formula	symmetry	case	functional	Sn Mössbauer shift δ (w.r.t. CaSnO3 or SnO2) [mm/s]	tin quadrupole splitting Δ [mm/s]	principal component of the electric field gradient at the tin site [×10²¹ V/m²]	Sn quadrupolar asymmetry parameter ηQ
SnNbS2	P63/mmc	119Sn Mössbauer spectrum	r²SCAN	3.08	-1.18	14.2	0.00